DFT results

When Ni impurity in hexagonal TaN (P-62m) (chemical potentials bounded by the elemental phases or spontaneous vacancy formation, competing compounds not considered) is calculated with PBEsol on r²SCAN geometries (remark: not checked against measurements; may not be converged with the cell's size; this route is in doubt), the activation energy for interstitial diffusion at equilibrium under Ta-rich conditions, referenced to the most stable site is 3.74 eV and the activation energy for interstitial diffusion at equilibrium under N-rich conditions, referenced to the most stable site is 6.43 eV.